## antiparallel bilayer of MgCl2 on GaS midway between AbbA BaC and AbbA CbA stacking, sites lettered from the bottom, anions in capitals, strained to a common lattice
optB86b-vdW results
remark: not checked against measurements
energy relative to AbbA BaC stacking: 10.55 meV per unit cell
interlayer spacing between the facing atomic planes: 3.235 Å
electrostatic potential step (vacuum above minus below): 95.3 mV